First-principles data

Formula; Symmetry; System; Theory; Result
CuAl2 (copper dialuminide); I4/mcm; freestanding 3.11-nm-thick (110)-oriented thin film, 29 atomic layers, Al termination on both faces, as-cut d_12 = 1.35 Å to the subsurface Al layer, ordered H overlayer on the top face, coverage 4.9 atoms nm⁻²; r2SCAN meta-GGA; "adsorption height of H relative to the highest film atom 1.04 Å; minimum distance between adsorbed H and its nearest Al neighbor 1.78 Å"
Nb (niobium); Im-3m; freestanding 0.7-nm-thick (110)-oriented thin film, 3 atomic planes, ordered array of 6.4 H adatoms per nm² on the upper surface; r2SCAN meta-GGA; "adsorption height of H relative to the highest film atom 1.06 Å; minimum distance between adsorbed H and its nearest Nb neighbor 2.06 Å"
Cu (copper); Fm-3m; freestanding 1.14-nm-thick (110)-oriented thin film, 9 atomic planes, ordered array of 5.5 H adatoms per nm² on the upper surface; r2SCAN meta-GGA; "adsorption height of H relative to the highest film atom 1.07 Å; minimum distance between adsorbed H and its nearest Cu neighbor 1.63 Å"